Compound, System, Functional, Remark, Result
the reaction RhO(Cp)* → Rh(Cp)* + O* on Rh(100), -, harmonic transition-state theory on r2SCAN+rVV10//rev-vdW-DF2, "the same calculation in rev-vdW-DF2 missed its lab check on barriers; the barrier may be far too high, as the path may not begin at the reactant's lowest pose", "log10 of the backward rate constant in s⁻¹ (300 °C, per site at unit coverages) 7.1"
the reaction Ir(MeCp)* + O* → Ir(cyclo[C(CH2)CHCHCHCH])* + OH* on Ir(100), -, harmonic transition-state theory on rev-vdW-DF2, "this method missed its lab check on barriers; an adsorbate's ring lies on the surface, and has nearly left its metal", "log10 of the backward rate constant in s⁻¹ (300 °C, per site at unit coverages) 0.7"
decomposition of SiH₃Cl* into SiH₂Cl* and H* over Si-terminated C54 TiSi₂(111) with C₆H₆ preadsorbed at 1.7 × 10¹⁴ cm⁻², cell cross-section 1.82 nm^2, harmonic transition-state theory on r2SCAN+rVV10//rev-vdW-DF2, the same calculation in rev-vdW-DF2 missed its lab check on clean surfaces' barriers, "log10 of the backward rate constant in s⁻¹ (300 °C, per site at unit coverages) 8.3; log10 of the reaction probability per collision from the gas (300 °C, if the layer doesn't block it) 0.0"
"loss of one N atom from adsorbed N₂O to the Mo(110) surface, leaving NO* and N*, at a CH₂CHCHCH₂ precoverage of 1.8 per nm²", cell cross-section 1.12 nm^2, harmonic transition-state theory on rev-vdW-DF2, "this method missed its lab check on clean surfaces' barriers; the layer rearranges into a lower form than its reference; the layer has a lower arrangement that the search missed; the layer rearranges into a higher form than its reference, and a lower one may exist", "log10 of the backward rate constant in s⁻¹ (300 °C, per site at unit coverages) -11.0"
"loss of one H atom from adsorbed CH₃CH₂I to the Ru(0001) surface, leaving CH₂CH₂I* and H*, at a C₂H₅ precoverage of 4.9 per nm²", cell cross-section 1.02 nm^2, harmonic transition-state theory on r2SCAN+rVV10//rev-vdW-DF2, "the same calculation in rev-vdW-DF2 missed its lab check on clean surfaces' barriers; an adsorbed state may be short-lived; the layer has a lower arrangement that the search missed; the barrier may be too high, as the path starts above the reactants' lowest state; the search may have missed a lower arrangement of the layer", "log10 of the backward rate constant in s⁻¹ (300 °C, per site at unit coverages) 6.9"
reaction Cu(hfac)2* + H* → Cu(hfac)* + Hhfac* on Al/Cu-terminated θ-CuAl2(101), "Hhfac: hexafluoroacetylacetone (enol), hfac: hexafluoroacetylacetonate", harmonic transition-state theory on rev-vdW-DF2, "this method missed its lab check on barriers; the barrier may be far too high, as the path may not begin at the reactant's lowest pose; only an estimate, as no saddle converged", "log10 of the backward rate constant in s⁻¹ (300 °C, per site at unit coverages) -3.8"
"SiClI₃(ads) → SiClI₂(ads) + I(ads) on NiSi(010) (Ni/Si termination, b < a < c)", -, harmonic transition-state theory on r2SCAN+rVV10//rev-vdW-DF2, "the same calculation in rev-vdW-DF2 missed its lab check on barriers; it probably has a faster way to split; no saddle, as the path falls straight to the products; a reactant or product has no intact minimum", "log10 of the backward rate constant in s⁻¹ (300 °C, per site at unit coverages) 1.2"
reaction Ni(PF3)* → Ni* + PF3* on Ni-terminated δ-Ni2Si(100) (axes b < a < c) precovered with 8.6 SiCl per nm², cell cross-section 1.05 nm^2, harmonic transition-state theory on rev-vdW-DF2, "this method missed its lab check on clean surfaces' barriers; the layer rearranges into a lower form than its reference; the layer has a lower arrangement that the search missed; the layer rearranges into a higher form than its reference, and a lower one may exist", "log10 of the backward rate constant in s⁻¹ (300 °C, per site at unit coverages) 5.7"